DFT results

Within r²SCAN, Co4ZnAl3 [P4/mmm] (on the lattice of Co4ZnGa3) is found to have an avg. NN distance rNN of 2.444 angstrom and a ⟨d⟩ from the Al site to its 8 NNs of 2.453 angstrom.
In3NiAg4 [No. 10] (+3% biaxial (100) strain at constant perpendicular cell length) was studied in r²SCAN, where its avg. NN distance rNN equals 2.811 angstrom, its minimum distance from Ag to its nearest neighbors equals 2.921 angstrom and its distance from silver to the furthest atom in its first coordination sphere equals 3.925 angstrom.
Within HSE06, YBO2Se [No. 36] (+2.4% [010] uniaxial strain, lateral dimensions fixed) is found to have an avg. NN distance rNN of 1.830 angstrom, a minimum distance from O to its nearest neighbors of 1.323 angstrom and a distance from oxygen to the furthest atom in its first coordination sphere of 1.389 angstrom.
γ-TeO2 (shear strain of +6.75% between the [010] and [100] directions) was studied in HSE06, where its avg. NN distance rNN equals 1.862 angstrom, its minimum distance from Te to its nearest neighbors equals 1.848 angstrom and its distance from tellurium to the furthest atom in its first coordination sphere equals 2.151 angstrom.
Within r²SCAN, Ga3BN2P2 [No. 156] (lattice parameters set to Al3BN2P2 values) is found to have an avg. NN distance rNN of 1.902 angstrom and an average distance from the Ga site to its first coordination shell of 1.987 angstrom.
Al2B3As3Sb2 [No. 44] (+3% [010] uniaxial strain, lateral dimensions fixed) was studied in r²SCAN, where its avg. NN distance rNN equals 2.265 angstrom, its minimum distance from Al to its nearest neighbors equals 2.438 angstrom and its distance from aluminum to the furthest atom in its first coordination sphere equals 2.597 angstrom.
Bi5AlHg2 [No. 8] (lattice parameters set to Hg2InBi5 values) was studied in GGA-PBEsol, where its avg. NN distance rNN equals 2.990 angstrom and its ⟨d⟩ from the Al site to its 8 NNs equals 3.201 angstrom.
Within r²SCAN, Ag3SbO4 [No. 15] (lattice parameters set to Ag3AsO4 values) is found to have an avg. NN distance rNN of 1.989 angstrom and a ⟨d⟩ from the Sb site to its 4 NNs of 1.889 angstrom.